Task: estimate the MACE-MPA-0 (machine-learned potential) result for NiAs-type CrSb (P6₃/mmc) (under 10 GPa) (remark: without LO-TO splitting).
Answer: top optical phonon 256 cm⁻¹

Q: What does GFN1-xTB (tight binding) give for Nb1 Se2 (P6₃/mmc) (remark: without LO-TO splitting)?
A: The top optical phonon is 263 cm⁻¹.

Q: What does PET-OMat-S (machine-learned potential) give for Ag2 Cu1 Sn1 (P3m1) (remark: without LO-TO splitting)?
A: The top optical phonon is 180 cm⁻¹.

Q: What does PET-MAD-S 1.6 (machine-learned potential) give for Ga1 In1 N2 (Pmc2₁) (remark: without LO-TO splitting)?
A: The top optical phonon is 659 cm⁻¹.